Calculated properties

When NaCrO2 (#12) (under an applied pressure of 12 GPa) is calculated with PBE+U, the largest atomic spin magnetic moment is 2.429 μB. We ran r²SCAN on LaYRu4Sb4 (#12) and found that its theoretical Eg is 0.00 eV.